pristine copper (111) substrate, surface Cu atom (bonded to 9 Cu, and to F of the adsorbate; 0.1 Å above the adsorbate-free surface's top heavy atom; one of 6 alike) beside intact adsorbed IF5, surface coverage 1.14 nm⁻² by PBEsol ΔSCF on r2SCAN+rVV10 geometries (remark: its lab check passed, but had no case like this; partly dissociated, with a bond stretched by over 18%) => binding energy Eb of the copper 2p3/2 level with respect to the Fermi energy after calibration to one experimental line 932.40 eV, Cu 2p3/2 CLS relative to the substrate component -0.42 eV